Simulation summary

Calculations on the reaction O-H* + SiMe2(C2H4CF3)(NMe2) → O-SiMe2(C2H4CF3)* + HNMe2 (SiMe2(C2H4CF3)(NMe2) = (dimethylamino)dimethyl(3,3,3-trifluoropropyl)silane) on amorphous Al2O3 with 7.2 OH per nm² (1.11 nm² cell, gas at 10 Pa) with transition-state theory on rev-vdW-DF2//r2SCAN+rVV10 (remark: this method missed its lab check on sticking probabilities; a higher saddle may lie on the way; one patch of a glass that a learned potential made; the saddle covers only part of the step; the slab has a lower form) yield a log10(k_−1/s⁻¹) for the reverse step at 250 °C of -3.4.
Calculations on the reaction [C8H18O3P]* + Ru(tmm)(CO)3 → [C8H18O3P]Ru(tmm)(CO)2* + CO (Ru(tmm)(CO)3 = tricarbonyl(trimethylenemethane)ruthenium) at a full inhibitor layer of octylphosphonic acid (bound by OctPO3H2 → PC8H18O3* + ½ H2; 5.4 per nm²) on bare Cu(111) (1.48 nm² cell, gas at 10 Pa) with transition-state theory on optB88-vdW//r2SCAN+rVV10 (remark: not checked against measurements; an inhibitor lifts off the surface, over an unknown barrier; from a constrained structure, not a true saddle; the final products' energy is unknown; with estimated vibrations) yield a log10 of the net turnover frequency in s⁻¹ at 150 °C, neglecting competing reactions of -74.4, a log10 of the net turnover frequency in s⁻¹ at 250 °C, neglecting competing reactions of -60.4 and a log10 of the net turnover frequency in s⁻¹ at 350 °C, neglecting competing reactions of -50.9.
Calculations on the reaction O-H* + HfCl4 → O-HfCl3* + HCl at a full inhibitor layer of butylphosphonic acid (bound by BuPO3H2 + OH* → PC4H10O3* + H2O; 3.3 per nm²) on amorphous HfO2 with 6.7 OH per nm² (1.19 nm² cell, gas at 10 Pa) with transition-state theory on ωB97M-V//r2SCAN+rVV10 (remark: not checked against measurements; one patch of a glass that a learned potential made; the top may be a constrained point on the way into the layer; with estimated vibrations) yield a log10 of the surface reaction rate constant relative to the adsorbed state, k in s⁻¹, T = 250 °C of 2.7.
Calculations on the reaction Ru(dmpd)* + H2 → RuH* + Hdmpd on amorphous WO3 with 4.1 OH per nm² (a model of tungsten's native oxide), carrying the product of O-H* + Ru(dmpd)2 → O-Ru(dmpd)* + Hdmpd (1.46 nm² cell) with optB88-vdW//r2SCAN+rVV10 (remark: not checked against measurements; one patch of a glass that a learned potential made; the precursor's own reaction is doubtful) yield an E<sub>a</sub> from the adsorbed state of 0.36 eV, an E<sub>TS</sub> relative to the separated reactants of -0.06 eV and a reaction energy from the separated reactants to the adsorbed products of -0.24 eV.
Calculations on the reaction [C4H10O3P]* + Ru(tmm)(CO)3 → [C4H10O3P]Ru(tmm)(CO)2* + CO (Ru(tmm)(CO)3 = tricarbonyl(trimethylenemethane)ruthenium) at a full inhibitor layer of butylphosphonic acid (bound by BuPO3H2 → PC4H10O3* + ½ H2; 4.8 per nm²) on Pt (111), bare (1.67 nm² surface unit cell) with r2SCAN+rVV10 (remark: not checked against measurements) yield a reaction energy from the separated reactants to the adsorbed products of 1.10 eV and an energy of the separated products relative to the separated reactants of 1.11 eV.
With r2SCAN+rVV10, we obtain for tricarbonyl(trimethylenemethane)ruthenium adsorbed on a full inhibitor layer of butylsilane (bound by SiH3(nBu) → SiC4H10* + H2; 6.3 per nm²), less one molecule per cell, on bare Ru(0001) (1.57 nm² cell) (remark: not checked against measurements; the reference layer relaxed to a lower form) a molecular adsorption energy (negative if bound) of -0.42 eV.
Calculations on SiCl4 adsorbed on Si0.5Ge0.5(100)-(2×1), with one Cl on each dimer atom (1.22 nm² cell, gas at 10 Pa) with transition-state theory on rev-vdW-DF2//r2SCAN+rVV10 (remark: not checked against measurements; one random arrangement of the alloy) yield a base-10 logarithm of the equilibrium fractional coverage of the intact adsorbate at 250 °C, without reactions of -10.0.
With transition-state theory on rev-vdW-DF2//r2SCAN+rVV10, we obtain for the reaction Si-H* + Hf(MeCp)2Me(OMe) → Si-Hf(MeCp)2(OMe)* + CH4 (Hf(MeCp)2Me(OMe) = methoxo(methyl)bis(methylcyclopentadienyl)hafnium) on Si(100)(2×1) saturated with one NH<sub>2</sub>/H pair per dimer (all NH<sub>2</sub> on one side of the row) (1.18 nm² slab cell, gas phase at 10 Pa) (remark: this method missed its lab check on sticking probabilities; crowded by its periodic images; with estimated vibrations) a log10 of the net turnover frequency in s⁻¹ at 150 °C, neglecting competing reactions of -12.9, a log10 of the net turnover frequency in s⁻¹ at 250 °C, neglecting competing reactions of -11.3, a log10 of the net turnover frequency in s⁻¹ at 350 °C, neglecting competing reactions of -10.1 and a log10 of the net turnover frequency in s⁻¹ at 450 °C, neglecting competing reactions of -9.3.